With DFT (PBE), we obtain for Cd substituting for Al (next to 6 Al, 2 Cu and 3 Ni) in NiCuAl3 (space group P3m1) (1 in 18) (remark: doubtful) an electronic DOS in a window of about ±0.4 eV centered on the Fermi energy of 0.209 states/eV per atom. With DFT (PBEsol), we obtain for trigonal CdSnSb2 (space group P3m1, trigonal) an electronic DOS in a window of about ±0.4 eV centered on the Fermi energy of 0.276 states/eV per atom. With DFT (PBE), we obtain for Ti4TeS3 (space group P-6m2) an electronic DOS in a window of about ±0.4 eV centered on the Fermi energy of 0.710 states/eV per atom. Calculations on N substituting for C in TiC (space group P63/mmc) (1 in 16) with DFT (PBE) yield an electronic DOS in a window of about ±0.4 eV centered on the Fermi energy of 0.176 states/eV per atom. With DFT (PBEsol), we obtain for hexagonal Mo2CrN3 (space group P-6m2, hexagonal) an electronic DOS in a window of about ±0.4 eV centered on the Fermi energy of 0.644 states/eV per atom, a shear modulus (VRH average) of 199.2 GPa, an E_Hill of 507.5 GPa, a C11 of 662.3 GPa, a C12 of 192.7 GPa and a C13 of 208.5 GPa. With r2SCAN meta-GGA, we obtain for As replacing Sb (As_Sb) in orthorhombic ZrTiAl2Sb2 (space group F222, orthorhombic) (8.33% As) an electronic DOS in a window of about ±0.4 eV centered on the Fermi energy of 0.422 states/eV per atom. Calculations on Zr replacing Ti (Zr_Ti) (next to 3 Ge and 7 Si) in monoclinic ordered TiGe0.5Si1.5 (space group C2, monoclinic) (1 in 12) with r2SCAN meta-GGA yield an electronic DOS in a window of about ±0.4 eV centered on the Fermi energy of 0.334 states/eV per atom. With DFT (PBE), we obtain for trigonal ordered W0.25Mo0.75N (space group P-3m1, trigonal) an electronic DOS in a window of about ±0.4 eV centered on the Fermi energy of 0.382 states/eV per atom. With DFT-LDA, we obtain for orthorhombic Mo2ZrTiO8 (space group C222, orthorhombic) an electronic DOS in a window of about ±0.4 eV centered on the Fermi energy of 0.509 states/eV per atom, a spin polarisation near the Fermi level of 46.30 % and a maximum atom-resolved spin moment of 1.237 Bohr magnetons. Calculations on Mn substituting for Co (next to 4 Co, 4 Ni and 4 Pt) in FeCo3PtNi3 (space group P-4m2) (1 in 12) with DFT (PBEsol) yield an electronic DOS in a window of about ±0.4 eV centered on the Fermi energy of 1.123 states/eV per atom, a spin polarisation near the Fermi level of -48.00 %, a total spin moment per cell of 40.82 Bohr magnetons and a maximum atom-resolved spin moment of 2.994 Bohr magnetons. With DFT (PBE), we obtain for a neutral W interstitial in WP (space group P-6m2) (36-atom cell) an electronic DOS in a window of about ±0.4 eV centered on the Fermi energy of 0.428 states/eV per atom. Calculations on monoclinic Li4CuFeCl8 (space group C2/m, monoclinic) with BLYP yield an electronic DOS in a window of about ±0.4 eV centered on the Fermi energy of 0.285 states/eV per atom, a spin polarisation near the Fermi level of -48.84 % and a maximum atom-resolved spin moment of 3.734 Bohr magnetons. Calculations on Ta replacing Ti (Ta_Ti) in Ti2CSn MAX phase (6.25% Ta) with DFT (PBE) yield an electronic DOS in a window of about ±0.4 eV centered on the Fermi energy of 0.521 states/eV per atom. Calculations on Sb replacing Si (Sb_Si) in cubic ordered Sn0.375Si0.125Ge0.5 (space group P-43m, cubic) (1 in 4) with DFT (PBEsol) (remark: doubtful) yield an electronic DOS in a window of about ±0.4 eV centered on the Fermi energy of 0.143 states/eV per atom. With LAK, we obtain for Pt2CuAl6 (space group P-3m1) an electronic DOS in a window of about ±0.4 eV centered on the Fermi energy of 0.317 states/eV per atom. With DFT (PBE), we obtain for rhombohedral RuNi (space group R-3m, rhombohedral) an electronic DOS in a window of about ±0.4 eV centered on the Fermi energy of 1.394 states/eV per atom. Calculations on a neutral Hf monovacancy (V_Hf) in rhombohedral ordered Hf0.25Ti0.75N (space group R-3m, rhombohedral) (32-atom cell) with DFT (PBEsol) (remark: doubtful: the average over energy may be far from the value at the Fermi level itself, and can even change the other way) yield an electronic DOS in a window of about ±0.4 eV centered on the Fermi energy of 0.351 states/eV per atom. With AM05, we obtain for a neutral Ti monovacancy (V_Ti) in cubic Ti3Zn3N (space group Fd-3m, cubic) (28-atom cell) an electronic DOS in a window of about ±0.4 eV centered on the Fermi energy of 0.672 states/eV per atom. Calculations on Ag replacing Sn (Ag_Sn) in rhombohedral SnSb2S2Te2 (space group R-3m, rhombohedral) (14.3% Ag) with DFT (PBEsol) yield an electronic DOS in a window of about ±0.4 eV centered on the Fermi energy of 0.302 states/eV per atom. Calculations on a neutral Ni monovacancy (V_Ni) (site 1 of 2) in orthorhombic NbNi3 (space group Pmmn, orthorhombic) (32-atom cell) with r2SCAN meta-GGA yield an electronic DOS in a window of about ±0.4 eV centered on the Fermi energy of 0.616 states/eV per atom. Calculations on La3Ac (space group Pm-3m) with r2SCAN meta-GGA yield an electronic DOS in a window of about ±0.4 eV centered on the Fermi energy of 1.622 states/eV per atom and a ΔH_mix from the Fm-3m end members Ac and La of 4.954 meV atom⁻¹. Calculations on a neutral Ga monovacancy (V_Ga) in tetragonal HfAgGa2 (space group P4/mmm, tetragonal) (32-atom cell) with DFT (PBE) yield an electronic DOS in a window of about ±0.4 eV centered on the Fermi energy of 0.421 states/eV per atom. Calculations on a neutral Te-on-S antisite defect (Te_S) (site 3 of 4) in trigonal HfSTe (space group P3m1, trigonal) (36-atom cell) with PBE+D3(BJ) yield an electronic DOS in a window of about ±0.4 eV centered on the Fermi energy of 0.260 states/eV per atom. With DFT (PBE), we obtain for a neutral Te monovacancy (V_Te) (next to 6 Ge) in trigonal Ge2SbGaTe5 (space group P3m1, trigonal) (36-atom cell) an electronic DOS in a window of about ±0.4 eV centered on the Fermi energy of 0.316 states/eV per atom.